Calculated properties

According to DFT (PBEsol), Sc2Pd4Zn3 (C2/m) has a density of states N(E) averaged over approximately E_F ± 0.4 eV of 0.358 states/eV per atom.
At the AM05 level, neutral Mo_{Al} (site 3 of 5) in monoclinic Al9MoNb2 (C2/m) (supercell of 36 atoms) shows a density of states N(E) averaged over approximately E_F ± 0.4 eV of 0.391 states/eV per atom, a net μ_spin per cell of 0.000 Bohr magnetons and a largest atomic spin magnetic moment of 0.000 Bohr magnetons.
At the HSEsol level, cubic Fe11Si5 (Pm-3m) shows a density of states N(E) averaged over approximately E_F ± 0.4 eV of 0.441 states/eV per atom, a spin polarization around the Fermi energy of -42.50 % and a largest atomic spin magnetic moment of 2.947 Bohr magnetons.
At the r2SCAN+SOC level, neutral Si_{Sb} in trigonal Zr6SiSb2 (P31m) (supercell of 27 atoms) (remark: doubtful: the average over energy may be far from the value at the Fermi level itself, and can even change the other way) shows a density of states N(E) averaged over approximately E_F ± 0.4 eV of 0.440 states/eV per atom.
At the HSE06 hybrid DFT level, monoclinic Sn2Mg5 (C2/c) shows a density of states N(E) averaged over approximately E_F ± 0.4 eV of 0.336 states/eV per atom.
At the DFT (PBEsol) level, monoclinic BeCu2GeSe3Te (Cm) shows a density of states N(E) averaged over approximately E_F ± 0.4 eV of 0.212 states/eV per atom.
At the r2SCAN meta-GGA level, Ca_{Sr} in hexagonal CuPdSr2As2 (P-6m2) (substituted fraction x = 1/8) (remark: doubtful: the k-mesh, or the interpolation on it, may be too coarse) shows a density of states N(E) averaged over approximately E_F ± 0.4 eV of 0.257 states/eV per atom.
At the r2SCAN meta-GGA level, hexagonal In3PdRh2Zr3 (P-62m) shows a density of states N(E) averaged over approximately E_F ± 0.4 eV of 0.477 states/eV per atom.